First-principles data

LAK on r²SCAN geometries run on a-InGaZnO₄, Ga atom (bonded to 4 O at 1.84 to 1.88 Å), defect-free, quenched sample 3 (remark: such values missed their lab check; a learned potential made the glass) finished: nuclear quadrupole coupling constant C_Q of ⁷¹Ga = -14.8 MHz
r2SCAN run on amorphous In-Ga-Zn oxide (In:Ga:Zn = 1:3:2), Ga atom (bonded to 4 O; 3.80 Å from the defect) at an O vacancy holding one H (charge -1; as H on metal; the missing O was bonded to 1 Ga and 3 Zn; nearest metals Ga at 1.6 Å, Zn at 1.6 Å, Ga at 2.0 Å, Ga at 3.2 Å and Ga at 3.3 Å) (remark: such values missed their lab check; a learned potential made the glass; it may ionize in a larger cell; metals trap two of the electrons, and in HSE06 such forms are almost never as stable as charge +1; the sign means little, as η is near 1) finished: nuclear quadrupole coupling constant C_Q of ⁷¹Ga = -17.0 MHz, EFG asymmetry parameter η = 0.98
HSE06 on r²SCAN geometries run on amorphous Ga2O3, Ga atom (bonded to 5 O; 3.86 Å from the defect) at interstitial H (charge +1; as a hydroxyl; nearest metals Ga at 2.3 Å, Ga at 2.4 Å, Ga at 2.4 Å, Ga at 2.8 Å and Ga at 3.0 Å) (remark: such values missed their lab check; a learned potential made the glass) finished: nuclear quadrupole coupling constant C_Q of ⁷¹Ga = -20.1 MHz
HSE06 on r²SCAN geometries run on amorphous 2:2:1 indium-gallium-zinc oxide, Ga atom (bonded to 5 O; to 4 O without the defect; 2.50 Å from the defect) at interstitial H (charge -1; as a hydroxyl; nearest metals Zn at 2.5 Å, Ga at 2.5 Å, In at 2.8 Å, Zn at 2.8 Å and In at 3.0 Å) (remark: such values missed their lab check; a learned potential made the glass; metals trap two of the electrons, and in HSE06 such forms are almost never as stable as charge +1; the sign means little, as η is near 1) finished: nuclear quadrupole coupling constant C_Q of ⁷¹Ga = 11.5 MHz
LAK on r²SCAN geometries run on amorphous 1:2:1 indium-gallium-zinc oxide, Ga atom (with a share of the trapped electrons; neighbours O at 1.89, 1.91 and 2.00 Å; nearest metal In at 2.76 Å; 1.65 Å from the defect) at an O vacancy (charge 0; the missing O was bonded to 1 In, 2 Ga and 1 Zn; nearest metals Ga at 1.6 Å, In at 1.7 Å, Ga at 2.5 Å, Zn at 2.6 Å and In at 3.8 Å) (remark: such values missed their lab check; a learned potential made the glass; the sign means little, as η is near 1) finished: nuclear quadrupole coupling constant C_Q of ⁷¹Ga = -23.0 MHz, EFG asymmetry parameter η = 0.91
r2SCAN run on In-Ga-O in the amorphous phase (In:Ga at. ratio 1:1), Ga atom (bonded to 4 O; 2.60 Å from the defect) at an O vacancy (charge +2; the missing O was bonded to 2 In and 1 Ga; nearest metals In at 2.1 Å, In at 2.4 Å, Ga at 2.6 Å, Ga at 3.6 Å and In at 3.7 Å) (remark: such values missed their lab check; a learned potential made the glass; includes a lasting rearrangement of the glass) finished: nuclear quadrupole coupling constant C_Q of ⁷¹Ga = 21.0 MHz, EFG asymmetry parameter η = 0.80
r2SCAN run on Ga-Zn-O in the amorphous phase (Ga:Zn at. ratio 5:1), Ga atom (bonded to 4 O; 2.27 Å from the defect) at an O vacancy (charge +2; the missing O was bonded to 3 Ga; nearest metals Ga at 2.3 Å, Ga at 2.3 Å, Ga at 2.6 Å, Ga at 2.8 Å and Ga at 3.5 Å) (remark: such values missed their lab check; a learned potential made the glass) finished: nuclear quadrupole coupling constant C_Q of ⁷¹Ga = 40.0 MHz, EFG asymmetry parameter η = 0.20
LAK on r²SCAN geometries run on amorphous 1:4:1 indium-gallium-zinc oxide, Ga atom (bonded to 4 O; 3.42 Å from the defect) at an O vacancy (charge 0; the missing O was bonded to 3 Ga; nearest metals Ga at 1.4 Å, Ga at 1.6 Å, Ga at 2.1 Å, Ga at 2.8 Å and Ga at 3.4 Å) (remark: such values missed their lab check; a learned potential made the glass) finished: nuclear quadrupole coupling constant C_Q of ⁷¹Ga = -13.8 MHz